At the PBEsol level, chromium nickel oxide (CrNiO3) in R-3 shows a lowest optical phonon at the zone centre (negative if imaginary) of 174.4 cm⁻¹.